Calculations on Zn6Cd2S5Se3 (P3m1) (+0.5% biaxial strain in the (11-20) plane) with PBEsol yield an effective mass of electrons of 0.12 m0.